Calculated properties

At the the study of a defect in HSE06 (on r²SCAN's structures) level, P vacancy in Ca3AlP3 in Pnma shows a distance of the anion vacancy's deepest level from a band edge, by HSE06 of 0.49 eV.